DFT results

According to harmonic transition-state theory on rev-vdW-DF2, the reaction (CH3)2NNH2* → N(CH3)2* + NH2* on Ir(111) precovered with 2.5 Me-amd per nm² (1.61 nm² cell, Me-amd: N,N'-dimethylacetamidinate) (remark: this method missed its lab check on clean surfaces' barriers; may be too fast, as any rise to the separated fragments isn't counted) has a log10 kf(200 °C) in s⁻¹ of 11.0, a log10 kf(300 °C) in s⁻¹ of 11.3 and a log10 kf(400 °C) in s⁻¹ of 11.5.

At the r2SCAN-D4//ωB97X-D3(BJ) level, the gas-phase ligand-exchange reaction BBr3 + SiH(CH3)3 → BHBr2 + SiBr(CH3)3 (remark: not checked against measurements) shows a ΔrH(298 K) of -46.5 kJ/mol.

At the r2SCAN+rVV10 level, the reaction Cl* + H* → HCl(g) (recombinative desorption) at two bonded surface atoms (C-Cl and C-H) on (110) surface of diamond covered with hydrogen except at the reaction site (slab model with a 1.07 nm² lateral cell) (remark: the saddle may be that of another motion) shows a change in activation barrier due to zero-point energy of -0.23 eV.

At the RPBE//rev-vdW-DF2 level, SiI3OC(CH3)(CHC(CH3)(O))* → acac* + SiI3* on Co/Si-terminated CoSi2(110) (acac: acetylacetonate) (remark: not checked against measurements; a lower, chelated state may have been missed) shows a reaction energy for separately adsorbed reactants and products of -1.22 eV.

At the rev-vdW-DF2 level, the band of the Si-O stretch of O bonded to Si and two Y (one mode per cell) at the reacting site after the step O-H* + SiMe3(NMe2) → O-SiMe3* + HNMe2 on hydroxylated cubic bixbyite Y2O3(111) at a bridging OH coverage of 3.1 per nm² (computational cell 1.9 nm² in area) (remark: not checked against measurements; the product may have lower forms) shows an out-of-plane IR intensity per cell of 160 km/mol.

At the r2SCAN meta-GGA level, ZrN in Fm-3m (in tension along [110], other stresses relaxed) (remark: past the first instability in r2SCAN) shows an ε_trans along [001] at ε_axial = +22.5% of -4.0 %, an ε_trans along [001] at ε_axial = +25% of -4.4 %, an ε_trans along [001] at ε_axial = +27.5% of -4.8 %, an ε_trans along [001] at ε_axial = +30% of -5.2 %, an ε_trans along [001] at ε_axial = +32.5% of -5.5 % and an ε_trans along [001] at ε_axial = +35% of -5.9 %.

According to optB88-vdW on rev-vdW-DF2 geometries, an ordered monolayer of the phosphonic acid C18H39O3P (R-PO(OH)2 → RPO3* + H2, R = octadecyl) on pristine Ru(0001) (packing density 3.97 molecules/nm², 1 per supercell) (remark: not checked against measurements; noisy by about 0.05 eV) has a work function of the surface without the monolayer of 5.32 eV.

At the r2SCAN+rVV10 on rescaled r2SCAN geometries level, diffusion of interstitial F in tetragonal RuO2 in P42/mnm (remark: not checked against measurements; run without spin, though r2SCAN would give the crystal moments; an unconverged hop may be higher; a lower path may have been missed) shows a [001] migration barrier ΔE_mig without zero-point vibrational energy (ZPVE) of 0.16 eV and a diffusion barrier along [001] with r2SCAN zero-point correction of 0.14 eV.

At the HSE06 ΔSCF on HSE06+D3(BJ) geometries level, an O atom (bonded to 2 Al at 1.74 to 1.84 Å with an angle of 106°; 0.0 Å from the defect's centre; 1.4 Å into the amorphous Al2O3 from the interface) at an O dangling bond (backed by one Al) (charge -1; 1.4 Å into the amorphous Al2O3 from the interface) in a stack of amorphous Al2O3/monolayer WSe2 stack (remark: atoms' shifts narrowly missed their lab check; one small model of the interface; includes a wider rearrangement of the stack; a bond of the stack has broken) shows an O 1s BE shift vs. the same atom without the defect of -2.02 eV.

According to optB86b-vdW on r2SCAN geometries, Sc on Zr's site in ZrSi2 in Cmcm (remark: not checked against measurements) has a Sc impurity formation energy, referenced to bulk Sc and bulk Zr of 0.09 eV.

According to r2SCAN+rVV10, one Kr atom in amorphous-phase Ta2O5 (at one cell's bottleneck, in a ring of 6 Ta and 6 O atoms, centred 1.27 Å from the nearest atom of the undisturbed glass, closest contact Kr to O 2.65 Å) (remark: a learned potential made the glass; bonds of the glass change) has a length of the diffusive jump over the energy barrier of 4.6 angstrom, a Δr_max of the glass atoms (initial to final state of the jump) of 1.3 angstrom, an ETS − E(shallower site) for that single hop at coarser settings of 0.02 eV and an ETS − E(deeper site) for that single hop at coarser settings of 3.05 eV.

At the r2SCAN+rVV10 level, a lone H ad-atom on Zn(0001) (remark: this method missed its lab check on barriers) shows an activation energy for adatom hopping along the easiest direction of 0.103 eV.

According to TASK, an O dangling bond (backed by one Si) with added F near the interface of SiO2 on the polar faces of 4H-SiC (3.3 Å into a-SiO2 from interface 1 (a-SiO2 on Si-face (0001) 4H-SiC)) (remark: one site in one model; shallow levels aren't counted; a lower structure may be missing; the passivant doesn't stay bonded at the defect; the defect moves or rebonds away from this site; a charge that is stable in HSE06 wasn't tried in r2SCAN; its depth differs with its charge) has a stable charge state at the VBM of 4H-SiC of 1 e and a q at EF = E_CBM (4H-SiC) of -2 e.

At the r2SCAN meta-GGA level, Tc_Zr in baddeleyite (ZrO2) (spin state with total moment 1 μB for defect charge -2 and 2 μB for defect charge -3) (remark: the spin is unsure; a lower electronic state was found; one charge is never the lowest (negative U); one vibration describes it poorly; one charge would lose its carrier to a band; the host also self-traps holes; such values missed their lab check) shows an emission FWHM at 0 K for hole capture in charge state -3 of 0.42 eV.

According to r2SCAN meta-GGA, a Zn atom (bonded to 4 O; 3.92 Å from the defect) at an O vacancy holding one H (charge -1; as H on metal; the missing O was bonded to 1 Ga and 3 Zn; nearest metals Zn at 1.7 Å, Zn at 1.9 Å, Ga at 2.2 Å, Zn at 2.6 Å and Ga at 3.2 Å) in amorphous Ga-Zn-O with Ga:Zn = 1:1 (remark: not checked against measurements; a learned potential made the glass; metals trap two of the electrons; without the cell's charged background, about 0.2 eV higher per unit of positive charge; with the core hole its sign may differ) has an initial-state Zn 1s binding energy relative to the average for zinc in the defect-free film of 0.60 eV and an initial-state Zn 1s core-level binding energy shift relative to the same atom in the defect-free structure of 0.43 eV.

According to rev-vdW-DF2, an ordered monolayer of the phosphonic acid C6H7O3P (R-PO(OH)2 → RPO3H* + ½ H2, R = phenyl) on pristine Re(0001) (packing density 3.81 molecules/nm², 2 per supercell) has a mean number of adsorbate–substrate bonds of 3 per molecule and a mean bonding distance between oxygen in the molecule and rhenium in the surface of 2.29 angstrom.